La2 Ni3 Ru1 (R-3m), substitutional Ca impurity at the La site, 1 in 8 by r2SCAN → density of states within about 0.4 eV of the Fermi level 0.783 states/eV per atom
CdIn2O4 (I41/amd), V substituting for In, 1 in 8 by HLE16 → calculated widest gap near the Fermi level 1.638 eV, calculated gap between filled and empty levels 0.346 eV
SrIn2N2 (P63/mmc), (11-20) surface, 3.5 Å film by r2SCAN → mean distance to the nearest neighbour 2.146 Å, distance between the film's outermost nuclei 2.124 Å, shortest distance between two atoms 2.061 Å
NbW3Al2N6 (P1), neutral N vacancy (site 4 of 4), 36-atom cell by r2SCAN → mean outward shift of the defect site's first shell of neighbours 0.069 Å, largest shift of a host atom 0.320 Å
ordered Cs2S0.5Se0.5 (R-3m), neutral Se-on-S antisite, 24-atom cell, from the pure elements by vdW-DF-cx (remark: doubtful: it includes the strain energy of another functional's geometry) → formation energy 0.09 eV
InAl5As6 (R3), neutral As vacancy (site 4 of 4), 24-atom cell, from the pure elements by MACE-MPA-0 (machine-learned potential) → formation energy 2.93 eV
Co5 Ga4 Mg1 (P4/mmm), (110) facet, 8.1 Å film by PBEsol → mean distance to the nearest neighbour 2.416 Å, distance between the film's outermost nuclei 6.723 Å, shortest distance between two atoms 2.308 Å
Ba1 Ir1 Rh1 Si2 (I-4m2), neutral Ir-on-Si antisite, 25-atom cell by r2SCAN → density of states within about 0.4 eV of the Fermi level 0.405 states/eV per atom